- Na5Al4F17 (space group Imm2): r2SCAN density 2.91 g/cm³, cohesive energy 4.88 eV/atom
- SrLa4Sb4Se (space group I4/mmm): r2SCAN density 5.80 g/cm³, energy above competing phases 24 meV/atom, cohesive energy 4.70 eV/atom, states at Fermi level 0.023 per eV per atom